First-principles data

Calculations on the (110) surface plane of CdZnSSe [Pmn2₁] (film 14.0 angstroms in thickness) with r²SCAN yield an E_surf of 0.39 J m⁻².

With GGA-PBEsol, we obtain for a neutral N interstitial in Ir3RhIn4 [I4/mmm] (32-atom cell) a density of electronic states g(E) within roughly 0.4 eV on either side of the Fermi level of 0.508 states/eV per atom.

Calculations on neutral Va_P (next to 3 Al and 1 Ga) in InGa₂Al₃P₆ [P3m1] (48-atom supercell) with GGA-PBEsol (remark: doubtful: the moment doesn't fit the electron count, so bands are partly filled on this k-mesh) yield a total spin moment ms of the cell of 0.778 μB and a largest on-site spin moment of 0.061 μB.

With HISS, we obtain for a (110) slab of VIrCuGa (thickness ~10 Å, Au replacing the outermost Cu atoms) (remark: doubtful: a missing or small moment may come from starting with too little spin, or none) a density of electronic states g(E) within roughly 0.2 eV on either side of the Fermi level of 0.404 states/eV per atom.

With HSE, we obtain for the (001) surface of CaLa2Zn [Immm] (12.3 Å film) a density of electronic states g(E) within roughly 0.2 eV on either side of the Fermi level of 1.026 states/eV per atom.

With r²SCAN, we obtain for Be₆Hg₂Mg₃ZnTe₁₂ [Cm] a hole conductivity effective mass (directional harmonic mean) of 0.456 m0 and a ΔH_mix relative to Be₃HgZn₂Te₆ (P3m1) and Be₃HgMg₂Te₆ (P3m1) of 2.536 meV per atom.

Calculations on In₂GaSe₂S [P3m1] with HISS yield a calculated width of the largest electronic gap close to EF of 1.268 eV and a calculated HOMO-LUMO energy gap ΔEHL of 1.268 eV.

With HSE, we obtain for In_Tl (site 1 of 2) in Tl₆SI₄ [P4/mnc] (1 in every 24 substituted) a length of lattice vector a of 9.479 Å, a lattice parameter c of 9.883 Å, an average distance from the dopant atom to the nearest neighboring atom of 2.744 Å and a volumetric strain based on volume per atom of -0.120 %.

Calculations on Lu_Ca (site 1 of 2) in CaMoO₄ [C2/m] (1 in every 4 substituted) with vdW-DF-cx yield a total spin moment ms of the cell of 0.926 μB and a largest on-site spin moment of 0.244 μB.

Calculations on the (110) surface plane of PdAu₂Sn₂Sb₂ [C2/m] (film 11.9 angstroms in thickness) with HSE yield a calculated band-gap energy of 0.00 eV.

With GGA-PBEsol, we obtain for neutral Va_Nb in Ti₃Nb₂ [I4/mmm] (25-atom supercell) a density of electronic states g(E) within roughly 0.4 eV on either side of the Fermi level of 1.335 states/eV per atom.

With r²SCAN, we obtain for the (112̄0) surface plane of FeIr₂Pd [R3m] (film 4.0 angstroms in thickness) (remark: doubtful) a vacuum work function of 4.50 eV.

Calculations on the (11-20) surface of Ru2RhCo3 [P3m1] (5.2 Å film) with r²SCAN yield a net magnetic moment μ of 1.21 μ_B/atom.

Calculations on the (100) surface of PuOBr [P4/nmm] (6.1 Å film) with r²SCAN yield a largest on-site spin moment of 5.005 μB.

Calculations on Ag₄Hg₂SeSI₄ [Cm] with evGW@r²SCAN yield a calculated band-gap energy of 2.89 eV.

With HSE, we obtain for CsHSe [P2₁/m] an enthalpy of formation of -0.80 eV/atom. Experimentally, CsHSe (Pm-3m) has a formation enthalpy of -36.7 kcal/mol (298 K).

With HSE, we obtain for S_O (site 3 of 6) in alpha-CuI₂O₆ (1 in every 24 substituted) a calculated width of the largest electronic gap close to EF of 2.893 eV, a calculated HOMO-LUMO energy gap ΔEHL of 2.893 eV, a total spin moment ms of the cell of 4 μB and a largest on-site spin moment of 0.772 μB.

Calculations on Fe₄CoGa [Cm] with MACE-MPA-0 (machine-learned potential) (remark: doubtful: the cell and its end members may not have kept one structure) yield a ΔH_mix relative to Co₅Ga (C2/m) and Fe₅Ga (C2/m) of -13.49 meV per atom.

Calculations on Bi₄S₅Se [C2/m] with PET-OMat-S+D3(BJ) (machine-learned potential) yield a GH of 17.62 GPa, a Hill-averaged Young's modulus of 45.09 GPa, a Poisson's ratio (Voigt–Reuss–Hill average) of 0.279, a polycrystalline P-wave velocity of 2.976 km/s, a transverse acoustic velocity vT in polycrystalline form of 1.647 km/s and a Debye temperature from elastic wave velocities of 181.0 K.

Calculations on Ta₂V₄RhNi [Pm] with GGA-PBEsol yield a mean atomic volume of 14.0 Å³ per atom.

Calculations on the (101̄0) surface plane of La₂CrAl₃ [P6₃/mmc] (film 4.9 angstroms in thickness) with HSE yield a vacuum work function of 2.85 eV.

With GGA-PBEsol, we obtain for TiAg₂Ga [P4/mmm] a density of electronic states g(E) within roughly 0.4 eV on either side of the Fermi level of 0.669 states/eV per atom, a spin polarization near the Fermi level of -1.79 % and a largest on-site spin moment of 0.758 μB.

With DFT-LDA, we obtain for neutral Va_Ge (site 3 of 8) in Sn₅Ge₈C [Cm] (42-atom supercell, referenced to the pure elements) (remark: doubtful: it includes the strain energy of another functional's geometry) an energy of formation of 1.56 eV.

Calculations on the (111) surface plane of Rb₂NbCl₆ [Fm3̄m] (film 17.2 angstroms in thickness) with r²SCAN yield an average nearest-neighbor distance of 2.659 Å, a vertical distance between the film's topmost and bottommost nuclei of 14.43 Å and a shortest interatomic contact of 2.410 Å.